With LDA on r2SCAN+rVV10 geometries, we obtain for an isolated slab with 8 metal-atom layers built from bulk ferroelectric Pca21 HfO2 in the (011) orientation (bulk P along [001], 2 surface oxygen per face per 37 Å² cell replaced, each by 2 fluorine atoms) (remark: not checked against measurements; includes the effect of the field from its faces' net charge; the bare film is only metastable) an oxygen-to-fluorine substitution energy of the bare film per O replaced by 2 F (reactant HF, byproduct H2O, negative if favorable) of -2.476 eV.
With r2SCAN + T-matrix and Boltzmann transport, we obtain for a P atom occupying an O lattice site in alpha-gallium(III) oxide (No. 167) (P relaxed into a vacancy–P_i-like complex with q = +5, phonon–electron scattering omitted, directional avg.) (remark: this method missed its lab check on dopants that give free carriers; the defect's scattering is probably a little low) a lattice heat conductivity for 1 × 10¹⁷ defects per cubic centimetre at 300 K of 16.3 W/(m K), a phonon thermal conductivity at 300 K and a defect density of 1 × 10¹⁸ cm⁻³ of 16.2 W/(m K), a lattice thermal conductivity κl (300 K, 1e19 defects/cm³) of 15.0 W/(m K), a lattice thermal conductivity κL (300 K, 1e20 defects/cm³) of 10.1 W/(m K) and a phonon thermal conductivity at 300 K and a defect density of 1 × 10²¹ cm⁻³ of 4.59 W/(m K).
Calculations on the reaction Si-CH3 + HBr → Si-Br + CH4 of one molecule with one Si-CH3 bond in amorphous SiC:H dielectric whose H atomic fraction is 42% (represented by Si40C44H60) (at one 1.87 Å bond picked for a low transition state, with the attacked Si bonded to 1 H and 3 C, and the leaving C to 3 H and 1 Si at angles of 107°, 112° and 114° to the bond, at the transition state) with r2SCAN+rVV10 (remark: the glass is a bond-switching model; a higher saddle may lie on the way) yield a net Bader charge of the silicon atom under attack of 2.65 e, a Bader charge on the leaving C atom of -0.54 e, a Bader charge of the molecule-derived Br of -0.65 e and a net Bader charge on the transferring H of 0.23 e.
With HSE06 + transition-state theory with a kT/h prefactor, we obtain for a Ge dangling bond (backed by two Si and one Ge) near the interface of SiO2 on relaxed Si0.75Ge0.25(001) (1.4 Å into the Si0.75Ge0.25 from interface 1, total charge +1, reaction: Ge-H + H in a bond of the channel → bare Ge + H2) (remark: one path at one site in one model; this method missed its lab check) a base-10 logarithm of the reverse rate constant (s⁻¹) including zero-point energy at 125 °C of 3.2 and a base-10 logarithm of the reverse rate constant (s⁻¹) including zero-point energy at 400 °C of 7.4.
With LAK ΔSCF on r2SCAN geometries, we obtain for the nearest metal to an H on metal at an O vacancy holding two H (charge +2) in amorphous-phase In2O3 (remark: not checked against measurements; a learned potential made the glass) a 1σ scatter in ΔEB(In 3d) over 7 sites where the atom is In of 0.19 eV.
Calculations on the reaction Si2H6* → 2 SiH3* on Si-terminated tetragonal MoSi2(112) precovered with 1.8 C6H6 per nm² (in-plane cell area 1.65 nm²) with r2SCAN+rVV10//rev-vdW-DF2 (remark: the same calculation in rev-vdW-DF2 missed its lab check on clean surfaces' barriers; the clean surface's cell may differ in width) yield a transition-state energy relative to that on the clean surface, both referenced to the gas phase of 0.45 eV.
With optB86b-vdW on r2SCAN geometries, we obtain for vacancy-mediated migration of Si in Mo2C (dimolybdenum carbide) (No. 60) (Mo-site substitution plus Mo vacancy, a < c < b cell convention, element-rich limits at the elemental phases or spontaneous vacancy onset, ignoring other compounds) (remark: the same calculation in r2SCAN missed its lab check; diffusion in real samples may be far faster) a Mo-rich activation energy for diffusion via equilibrium vacancies of 5.01 eV and a C-rich activation energy for diffusion via equilibrium vacancies of 4.73 eV.
With PBEsol ΔSCF on r2SCAN+rVV10 geometries, we obtain for a C atom (bonded to 3 H and Al; C-Al 2.00 Å; one of 2 alike) of intact adsorbed AlMe3 on AlN(10-10) fully covered with Al-NH2 and N-H groups (one NH2 per top Al, one H per top N) (1.08 nm⁻² coverage) (remark: not checked against measurements) a C 1s BE shift from the vapor-phase AlMe3 value for C with bonds to 3 H and Al of -2.28 eV.